| crystal | case | method | remark | result |
|---|---|---|---|---|
| a C vacancy near the interface of SiO2 on the polar faces of 4H-SiC (model 3) | 0.7 Å into the 4H-SiC from interface 2, the C face, (000-1), of 4H-SiC against SiO2, at a site bonded to 4 Si | TASK | one site in one model; the defect moves or rebonds away from this site; includes a wider rearrangement of the stack; not converged with the cell's size; the same calculation in HSE06 missed its lab check | effective correlation energy U (charge +1) -3.47 eV |
| an O vacancy near the interface of SiO2 on the polar faces of Al0.25Ga0.75N | 5.8 Å into the amorphous SiO2 from interface 2, the N face, (000-1), of Al0.25Ga0.75N against SiO2, at a site bonded to 2 Si | HSE06 | one site in one model; a nearby site is lower; a lower state of another sort isn't counted; not converged with the cell's size; this method missed its lab check | effective correlation energy U (charge +1) -0.18 eV |
| near-interfacial silicon vacancy in a SiO2/Si0.75Ge0.25 heterostructure ((001) orientation, Si0.75Ge0.25 strained in plane to match silicon) | 0.9 Å into the Si0.75Ge0.25 from interface 1, at a site bonded to 2 O + 2 Si | TASK | one site in one model; the defect moves or rebonds away from this site; includes a wider rearrangement of the stack; its rebonding leaves an atom further out short of a bond; not converged with the cell's size; the same calculation in HSE06 missed its lab check | effective correlation energy U (charge -1) 0.72 eV |